Simulation summary

rock salt Al0.67Sc0.33N with Zn on 6.25% of the cation sites and compensating vacancies on 2.08% of the N sites, stress-free, one quasi-random Al29Sc16Zn3N47 cell; r²SCAN+rVV10; average Bader charge per Al atom 2.52 e; average Bader charge per Sc atom 1.89 e; average Bader charge per Zn atom 1.09 e; average Bader charge per N atom -2.27 e
sphalerite-type Al0.75Sc0.25N with Ti occupying 12.5% of the cation sublattice and compensating vacancies occupying 4.17% of it, 0 GPa, Al28Sc12Ti6N48 quasirandom supercell, single configuration; r²SCAN+rVV10; average Bader charge per Al atom 2.48 e; average Bader charge per Sc atom 1.87 e; average Bader charge per Ti atom 1.99 e; average Bader charge per N atom -2.17 e
wz-AlN with O impurities on 6.25% of anion lattice sites, compensated by vacancies on 2.08% of cation lattice sites, (0001) thin film biaxially strained by -3%, Al47N45O3 simulation cell; r²SCAN+rVV10; average Bader charge per Al atom 2.51 e; average Bader charge per N atom -2.50 e; average Bader charge per O atom -1.75 e